Computed values

LAK gives ScInYN3 in P-3m1 (+1.5% biaxial strain in the (0001) plane) a hole effective mass m$_{h}$* harmonically averaged over directions of 0.673 mₑ.
PET-MAD-S 1.6 (machine-learned potential) predicts that Na$_{4}$PNF$_{2}$ in P3m1, No. 156 has a C$_{11}$ of -5.01 GPa, a C$_{12}$ of 92.20 GPa, a C$_{13}$ of 13.10 GPa, a C$_{33}$ of 58.81 GPa and a C$_{44}$ of -138.7 GPa.
rev-vdW-DF2 gives ordered W$_{0.25}$Mo$_{0.75}$Te$_{2}$ in Pmm2, No. 25 (uniaxially strained by +1% along [001]) (remark: doubtful) an electron band mass of 0.49 mₑ.
r²SCAN predicts that ZnMnSeTe in R-3m (no spin) (remark: doubtful: it includes the strain energy of another functional's geometry) has an E − E$_{FM}$ (FM-initialized reference) of 2101 meV per Mn atom.